Computed values

| Crystal | Space group | Method | Volume [Å³ per atom] |
|---|---|---|---|
| LiLuSi2O6 | R-3 | LDA | 10.1 |
| In2PdNi | P4/mmm | AM05 | 16.1 |